{"compound": "α-cristobalite SiO2(101) with 4.9 single Si-OH groups per nm²", "system": "reaction O-SbCl2* + H2S → O-SbCl(SH)* + HCl (co-reactant's ligand exchange; following O-H* + SbCl3 → O-SbCl2* + HCl; the grafted Sb is bonded to one O of the surface), surface cell area 1.63 nm²", "method": "HSE06-D3(BJ)//r2SCAN+rVV10", "remark": "r2SCAN+rVV10 missed its lab check on barriers; a higher saddle may lie on the way", "barrier height referenced to the adsorbed state [eV]": 0.69, "transition state energy with respect to the isolated reactants [eV]": 0.20, "reverse activation barrier measured from the adsorbed final state [eV]": 0.22, "energetic span δE, max(Ej − Ei) with state j after state i, desorption included [eV]": 0.77}